We ran PET-OMAD-S (machine-learned potential) on PtInSn (space group F-43m) and found that its transverse speed of sound in a polycrystal is 1.509 km/s and its elastic Debye temperature is 181.6 K.